Calculated properties

With HSE06-D3(BJ)//r²SCAN+rVV10, we obtain for the etch step (*Si)2(*SiI)SiI + H2O(g) → (*Si)2(*SiI)Si(OH) + HI(g) (H2O replacing I) on silicon (100) surface in the 2×1 reconstruction with one iodine atom at each end of every dimer (1.18 nm² slab model) (remark: includes the strain of a crowded layer; its k-points omit Γ, so the gap may be too wide) a calculated thin-slab energy gap before the reaction step, taking surface states into account of 1.84 eV, a position of the slab's highest filled level prior to reaction, with the vacuum level set to zero of -5.86 eV, an E_LUMO − E_vac of the slab before reaction of -4.01 eV, a calculated band gap of the thin slab at the transition state, including surface states of 1.81 eV, a calculated E_LUMO − E_HOMO of the reacted thin slab (surface states counted, any gas product removed) of 1.80 eV and a highest occupied orbital energy ε_HOMO of the slab relative to E_vac (post-step, any volatile product removed) of -5.81 eV.